At the rVV10 level, SnGeSeTe (space group R3m) shows a mean atomic volume of 29 A^3/atom. At the r2SCAN level, tetragonal ReRh5Ni2 (space group I4/mmm) shows a density of states N(E) averaged over approximately E_F ± 0.2 eV of 1.027 states/eV per atom, a spin polarisation of the electronic states near the Fermi level of -21.49 % and a max. atomic spin moment m_s of 0.741 Bohr magnetons. According to LDA, triclinic C6H14N2Te10 (space group P-1) (-2.4% uniaxial strain along [100]) has a calculated minimum vertical band gap of 0.724 eV. According to HSE06, trigonal WHfSSe2Te (space group P3m1) has a density of states N(E) averaged over approximately E_F ± 0.4 eV of 0.169 states/eV per atom.